We ran rev-vdW-DF2 on RhO(CH2CHCHCH2)_ads on rhodium (100) and found that its shortest bond from adsorbate Rh to surface Rh is 2.52 Å, its nearest surface Rh distance from adsorbate C is 2.12 Å, its nearest surface Rh distance from adsorbate O is 1.98 Å, its Rh–C bond distance in the adsorbate is 2.07 Å, its max. C-C bond length (adsorbate) is 1.47 Å and its Rh–O bond distance in the adsorbate is 1.98 Å.